Simulation summary

At the transition-state theory on r²SCAN+rVV10 (no better than guessing on published processes) level, the initial uptake of (2,4-dimethylpentadienyl)(ethylcyclopentadienyl)ruthenium after the inhibitor butanal (100 Pa; a layer with a one-molecule gap in each cell wherever it stays) on pristine TiN(100) compared to amorphous Si₃N₄ bearing NH₂ (4.3 nm⁻²) and NH (4.3 nm⁻²) (precursor at 10 Pa) (remark: this method missed its lab check on sticking probabilities; first steps on ideal surfaces, not a film's selectivity; one patch of a glass that a learned potential made; the slab has a lower form; this approach missed its lab check on selectivity; uptake on Si3N4 may be too low; uptake on TiN(100) may be too low) shows a log10 of the uptake rate on TiN(100) over that on Si3N4 (250 °C) of -30.4 and a log10 of the uptake rate on TiN(100) over that on Si3N4 (350 °C) of -26.5.